Simulation summary

With r²SCAN, we obtain for the (011) surface of SrMg9Ag3 (space group C2/m) a specific surface energy of 0.81 J m-2.